According to LC-ωPBE-D3(BJ)/SMD//B3LYP-D4 with no outer waters, the aqueous conversion of [Hf(H3SiO4)(OH)(H2O)5]²⁺ (distorted pentagonal bipyramidal, singlet, ligand bound by 1 O, protonated at O ×3) to [Hf(H3SiO4)(OH)(H2O)4]²⁺ (octahedral, singlet, ligand bound by 1 O, protonated at O ×3) (balanced by liquid water; ligand, in any protonation state: silicate) (remark: not checked against measurements) has a ΔG⦵ at 25 °C of -1.5 kJ mol⁻¹.
According to ωB97M-V/SMD//B3LYP-D4 with 12 explicit outer waters and a learned potential's vibrations, the aqueous conversion of [Bi(C2H5NO2)(OH)(H2O)3]²⁺ (pentagonal pyramidal, singlet, ligand bound by 2 carboxyl O, protonated at amine N) to [Bi(C2H4NO2)(H2O)6]²⁺ (square antiprismatic, singlet, ligand bound by 1 amine N and 1 carboxyl O) (balanced by liquid water; ligand, in any protonation state: glycinate) (remark: not checked against measurements; unsure by about 10 kJ/mol) has a ΔG⦵ at 25 °C of 3.0 kJ mol⁻¹.
At the ωB97M-V/SMD//B3LYP-D4 with 12 explicit outer waters and a learned potential's vibrations level, the aqueous conversion of [Fe(C4H3O6)(H2O)3] (octahedral, sextet, ligand bound by 1 alcohol O and 2 carboxyl O, protonated at alcohol O) to [Fe(C4H4O6)(OH)(H2O)4] (octahedral, sextet, ligand bound by 1 carboxyl O, protonated at alcohol O ×2) (balanced by liquid water; ligand, in any protonation state: L-tartrate) (remark: not checked against measurements; unsure by about 10 kJ/mol) shows a ΔG⦵ at 25 °C of 15.0 kJ mol⁻¹.
At the ωB97M-V/SMD//B3LYP-D4 with 12 explicit outer waters and a learned potential's vibrations level, the aqueous conversion of [ZrF(OH)2(H2O)4]⁺ (pentagonal bipyramidal, singlet) to [ZrF(OH)2(H2O)3]⁺ (octahedral, singlet) (balanced by liquid water) (remark: not checked against measurements; unsure by about 10 kJ/mol) shows a ΔG⦵ at 25 °C of 6.0 kJ mol⁻¹.
According to ωB97M-V/SMD//B3LYP-D4 with no outer waters, the aqueous conversion of [Ga(HO2)(OH)(H2O)4]⁺ (octahedral, singlet, ligand bound by 1 O, protonated at O) to [Ga(HO2)(OH)(H2O)3]⁺ (trigonal bipyramidal, singlet, ligand bound by 1 O, protonated at O) (balanced by liquid water; ligand, in any protonation state: peroxide) (remark: not checked against measurements) has a ΔG⦵ at 25 °C of 11.7 kJ mol⁻¹.
According to LC-ωPBE-D3(BJ)/SMD//B3LYP-D4 with no outer waters, the aqueous conversion of [TiOCl2(H2O)3] (distorted octahedral, singlet) to [TiCl2(OH)2(H2O)2] (octahedral, singlet) (balanced by liquid water) (remark: not checked against measurements; a structure keeps a stray imaginary mode) has a ΔG⦵ at 25 °C of 2.2 kJ mol⁻¹.
According to ωB97M-V/SMD//B3LYP-D4 with no outer waters, the aqueous conversion of [TeO(OH)2(H2O)] (seesaw, singlet) to [TeO(OH)2] (trigonal pyramidal, singlet) (balanced by liquid water) (remark: not checked against measurements) has a ΔG⦵ at 25 °C of -7.1 kJ mol⁻¹.
According to PBE0-D3(BJ)/SMD//B3LYP-D4 with no outer waters, the aqueous conversion of [Y(C2H3O2)(H2O)6]²⁺ (dodecahedral, singlet, ligand bound by 2 carboxyl O) to [Y(C2H3O2)(H2O)8]²⁺ (tricapped trigonal prismatic, singlet, ligand bound by 1 carboxyl O) (balanced by liquid water; ligand, in any protonation state: acetate) (remark: not checked against measurements) has a ΔG⦵ at 25 °C of 22.7 kJ mol⁻¹.
According to PBE0-D3(BJ)/SMD//B3LYP-D4 with no outer waters, the aqueous conversion of [Co(C6H4O2)2]²⁻ (distorted tetrahedral, quartet, ligand bound by 4 phenolic O) to [Co(C6H4O2)2(H2O)]²⁻ (trigonal bipyramidal, quartet, ligand bound by 4 phenolic O) (balanced by liquid water; ligand, in any protonation state: catecholate) (remark: not checked against measurements) has a ΔG⦵ at 25 °C of 21.3 kJ mol⁻¹.
At the r2SCAN-D4/SMD//B3LYP-D4 with no outer waters level, the aqueous conversion of [Cu(CH2N5)2(H2O)3] (square pyramidal, doublet, ligand bound by 2 ring N) to [Cu(CH2N5)2(H2O)4] (octahedral, doublet, ligand bound by 2 ring N) (balanced by liquid water; ligand, in any protonation state: 5-aminotetrazolate) (remark: not checked against measurements) shows a ΔG⦵ at 25 °C of 7.3 kJ mol⁻¹.
At the PBE0-D3(BJ)/SMD//B3LYP-D4 with no outer waters level, the aqueous conversion of [Ce(H3SiO4)(H2O)7]²⁺ (dodecahedral, doublet, ligand bound by 1 O, protonated at O ×3) to [Ce(H3SiO4)(H2O)8]²⁺ (capped square antiprismatic, doublet, ligand bound by 1 O, protonated at O ×3) (balanced by liquid water; ligand, in any protonation state: silicate) (remark: not checked against measurements) shows a ΔG⦵ at 25 °C of 16.1 kJ mol⁻¹.
According to ωB97M-V/SMD//B3LYP-D4 with 12 explicit outer waters and a learned potential's vibrations, the aqueous conversion of [Cu(C2H3O2)2(H2O)3] (square pyramidal, doublet, ligand bound by 2 carboxyl O) to [Cu(C2H3O2)2(H2O)4] (octahedral, doublet, ligand bound by 2 carboxyl O) (balanced by liquid water; ligand, in any protonation state: acetate) (remark: not checked against measurements; unsure by about 10 kJ/mol) has a ΔG⦵ at 25 °C of 3.0 kJ mol⁻¹.